DFT results

Compound & Symmetry & System & Theory & Result \\
\hline
rubidium sodium silver telluride (Rb$_{2}$NaAgTe$_{2}$) & Pccm & - & PBE & mean atomic volume 35.9 A^3/atom \\
Ti3Co2Ni4Sn3 & P-3m1 & double counting: fixed, kelvin: 600 & PBEsol+DMFT at 600 K with a fixed double counting & percentage of magnetic-ion-derived states at the poorer edge of the DMFT gap E$_{g}$, reported as 0 if E$_{g}$ is zero or set by a wide band 0.0 % \\
palladium titanium fluoride (PdTiF$_{8}$) & Imm2 & - & r²SCAN & F$_{2}$ release energy 1.76 eV per molecule; mass loss as F$_{2}$ in the first decomposition step 6.2 % \\
silver magnesium telluride (Ag$_{2}$MgTe$_{2}$) & P-3m1 & - & r²SCAN & mean atomic volume 25.3 A^3/atom \\